Calculated properties

DFT (PBEsol) gives the point defect Ba_i^0 in At1 Ba1 H1 in P4/nmm, #129 (cell size N_atoms = 24) (remark: doubtful: the moment doesn't fit the electron count, so bands are partly filled on this k-mesh) a net spin moment of the cell of 0.779 μB and a largest spin moment on one atom of 0.132 μB.
DFT (r2SCAN) gives Ge substituting for In in InAl5Sb6 in P3m1 (1 in 4) (remark: doubtful: the moment doesn't fit the electron count, so bands are partly filled on this k-mesh) a net spin moment of the cell of 0.556 μB and a largest spin moment on one atom of 0.070 μB.
DFT (PBEsol) predicts that a neutral vanadium antisite on the Zn site in Ga3 V1 Zn3 in R-3m, #166 (cell size N_atoms = 28) (remark: doubtful) has a net spin moment of the cell of 0.182 μB.
AM05 predicts that the point defect Fe_Mg (4-fold site) in Mg2 Mo3 O8 in P63mc, #186 (1 out of 4) has a net spin moment of the cell of 4.015 μB.
DFT (PBEsol) gives the point defect In_Pb in rhombohedral Cs4PbBr6 (1 out of 4) a net spin moment of the cell of 1 μB and a largest spin moment on one atom of 0.348 μB.
DFT (PBEsol) gives the point defect v_Rb^0 in H4 Pt1 Rb2 in P42/mnm, #136 (cell size N_atoms = 56) a net spin moment of the cell of 1 μB and a largest spin moment on one atom of 0.069 μB.
mBJ gives the point defect Ga_Ta in B-Ta2O5 in C2/c, #15 (25% Ga-doped) a net spin moment of the cell of 2 μB and a largest spin moment on one atom of 0.792 μB.
mBJ gives the point defect Re_Si (site 1 of 5) in C1 Si1 in P3m1, #156 (1 out of 20) a net spin moment of the cell of 1.001 μB and a largest spin moment on one atom of 0.830 μB.
DFT (LDA) predicts that a neutral H interstitial in CaRuO4 in I41/amd (48-atom cell) has a net spin moment of the cell of 1 μB and a largest spin moment on one atom of 0.921 μB.
DFT (LDA) gives Cd substituting for Si in diamond cubic Si in Fd-3m (1 in 54) (remark: doubtful) a net spin moment of the cell of 0.000 μB.
r2SCAN+D3(BJ) gives the point defect v_Zn^0 in Fr4 P2 Zn1 in R-3m, #166 (cell size N_atoms = 28) a net spin moment of the cell of 2 μB.
DFT (r2SCAN) predicts that P substituting for O (next to 5 Li and 1 Nb) in Li3NbO4 in I-43m (1 in 16) has a net spin moment of the cell of 1 μB and a largest spin moment on one atom of 0.469 μB.
mBEEF predicts that the point defect F_O (site 3 of 3) in Ca1 La2 O6 Zr1 in P21/c, #14 (1 out of 24) has a net spin moment of the cell of 1 μB and a largest spin moment on one atom of 0.436 μB.
hybrid DFT (HSE06) gives the point defect Sr_La in Ge2 La1 Nb1 O8 in I-4, #82 (1 out of 4) (remark: doubtful) a net spin moment of the cell of 0.000 μB and a largest spin moment on one atom of 0.025 μB.
r2SCAN+rVV10 gives Ge substituting for As in Co2AsO4Cl in P21/m (1 in 4) a net spin moment of the cell of 25 μB and a largest spin moment on one atom of 2.715 μB.
DFT (PBEsol) gives the point defect Va_Ti^0 in O6 Ti2 V1 in P42/mnm, #136 (cell size N_atoms = 36) a net spin moment of the cell of 0.000 μB and a largest spin moment on one atom of 0.000 μB.
HISS predicts that the point defect Tl_Cd in ordered Mg0.25Cd0.25Hg0.5S in I-42m, #121 (1 out of 8) (remark: doubtful) has a net spin moment of the cell of 1 μB.
r2SCAN+rVV10 predicts that the point defect P_Se (site 2 of 3) in Ga1 La3 Mn1 Se7 in P63, #173 (1 out of 28) (remark: not the ground state) has a net spin moment of the cell of 19 μB and a largest spin moment on one atom of 4.436 μB.
mTASK predicts that the point defect P_O (6-fold site) in Ca6 O8 Sn1 in Fm-3m, #225 (1 out of 16) has a net spin moment of the cell of 1 μB and a largest spin moment on one atom of 0.365 μB.
DFT (LDA) predicts that the point defect Zn_Mn in Cl1 H1 Mn1 O1 in Cmc21, #36 (1 out of 8) has a net spin moment of the cell of 5 μB and a largest spin moment on one atom of 4.793 μB.
DFT (PBEsol) predicts that the point defect Sb_Te (site 2 of 2) in ordered AgGaSe0.5Te1.5 in C2, #5 (1 out of 12) (remark: doubtful) has a net spin moment of the cell of 0.215 μB and a largest spin moment on one atom of 0.044 μB.
DFT (LDA) gives the point defect Sb_Mg in orthorhombic MgSiN2 (6.25% Sb-doped) a net spin moment of the cell of 1 μB and a largest spin moment on one atom of 0.719 μB.
DFT (PBEsol) predicts that the point defect H_i^0 in Cr1 H1 O2 in Cc, #9 (cell size N_atoms = 32) (remark: doubtful: it relaxed to a cell whose proportions differ from the given one's by over 8%) has a net spin moment of the cell of 0.626 μB and a largest spin moment on one atom of 2.494 μB.
WC predicts that a neutral F interstitial in NaSnGaF6 in P312 (27-atom cell) has a net spin moment of the cell of 1 μB and a largest spin moment on one atom of 0.490 μB.